At the r²SCAN level, HfMn8Al3 (P3m1) shows an energy of formation of -0.10 eV/atom.
At the r²SCAN level, Y5Zn2Al (No. 140) shows a mean Bader charge (Y) of 1.30 e, a mean Bader charge (Zn) of -1.96 e and a mean Bader charge (Al) of -2.47 e.